Simulation summary

Formula, System, Functional, Remark, Calculated band-gap energy (counting any defect levels) [eV]
Ca-doped monoclinic Hf0.25Zr0.75O2 (P21/c) with Ca on 6.25% of cation sites and charge-compensating vacancies on 3.12% of O sites, "0 GPa, Zr23Hf7Ca2O62 quasirandom supercell, single configuration", HSE06, not checked against measurements, 5.29
"layered hexagonal GaN co-doped with 16.7 cat% Ca and 16.7 cat% Si, held flat", "in-plane cell vectors of the wurtzite phase's (0001) plane scaled by 0% biaxial strain, one special quasi-random Ga32Ca8Si8N48 cell", HSE06 on r2SCAN+rVV10 geometries, this method missed its lab check, 2.25